Simulation summary

Compound, Symmetry, Case, Theory, Minimum S-Ni distance [angstrom], Distance from S to the nearest ideal Ni lattice site [angstrom]
Ni, Fm-3m, "interstitial S (S_i), ferromagnetic phase, S at its ground-state site, 6 Ni in its first shell", RPBE, 2.04, 1.78